optB88-vdW predicts that SnTaHfSe<sub>6</sub> (space group Cm) has a N(E) within ~0.4 eV of E<sub>F</sub> of 0.301 states/eV per atom.